First-principles data

crystal; case; functional; remark; result
HfS2 (P-3m1) with N on 2.08% of the S sites (6.2×10²⁰ cm⁻³); bulk layered crystal, periodic array of neutral dopants, at the undoped r2SCAN+rVV10 lattice; r²SCAN on r²SCAN+rVV10 geometries; not checked against measurements; change from spin-orbit coupling in the Fermi level's depth in the band (undoped host with as many holes in rigid bands) 0.000 eV
BAs (F-43m) with Ge on 6.25% of the As sites (2.3×10²¹ cm⁻³); periodic array of neutral dopants, at the undoped r2SCAN lattice; r2SCAN; not checked against measurements; change from spin-orbit coupling in the Fermi level's depth in the band (undoped host with as many holes in rigid bands) 0.065 eV
InN:Si (P63mc, [Si] = 2.0×10²¹ cm⁻³, 6.25% of In sites); regularly spaced neutral dopants, constrained to the pristine r2SCAN cell; r2SCAN; not checked against measurements; change from spin-orbit coupling in the Fermi level's depth in the band (undoped host with as many electrons in rigid bands) -0.002 eV
GaAs:Hg (F-43m, [Hg] = 1.4×10²¹ cm⁻³, 6.25% of the Ga sublattice); regularly spaced neutral dopants, constrained to the pristine r2SCAN cell; r2SCAN; not checked against measurements; change from spin-orbit coupling in the Fermi level's depth in the band (undoped host with as many holes in rigid bands) 0.102 eV
α-Ga2O3 (R-3c) with Nb on 3.12% of the Ga sites (1.3×10²¹ cm⁻³); periodic array of neutral dopants, at the undoped r2SCAN lattice; r2SCAN; "not checked against measurements; dopant states pin the Fermi level, so the carrier count is an estimate"; change from spin-orbit coupling in the Fermi level's depth in the band (undoped host with as many electrons in rigid bands) 0.000 eV
Zn2SnO4 (P4122):Ce_Zn 6.25%, 1.5×10²¹ cm⁻³; neutral dopants in a periodic cell, adjacent to 4 O, pure-host r2SCAN lattice, point group 2 at the site; r2SCAN; not checked against measurements; change from spin-orbit coupling in the Fermi level's depth in the band (undoped host with as many electrons in rigid bands) 0.000 eV
AlP:Zn (F-43m, [Zn] = 1.5×10²¹ cm⁻³, 6.25% of the Al sublattice); regularly spaced neutral dopants, constrained to the pristine r2SCAN cell; r2SCAN; not checked against measurements; change from spin-orbit coupling in the Fermi level's depth in the band (undoped host with as many holes in rigid bands) 0.019 eV
ZnTe (F-43m) with Cu on 6.25% of the Zn sites (1.1×10²¹ cm⁻³); periodic array of neutral dopants, at the undoped r2SCAN+rVV10 lattice; r2SCAN; not checked against measurements; change from spin-orbit coupling in the Fermi level's depth in the band (undoped host with as many holes in rigid bands) 0.173 eV
AlAs (F-43m) with Be replacing 1.56% of the Al atoms (3.4×10²⁰ cm⁻³); regularly spaced neutral dopants, constrained to the pristine r2SCAN cell; r2SCAN; not checked against measurements; change from spin-orbit coupling in the Fermi level's depth in the band (undoped host with as many holes in rigid bands) 0.065 eV